DFT results

According to HSE06+D3(BJ), triclinic Re2S3Se (P-1) has a calculated band gap E_g of 1.63 eV.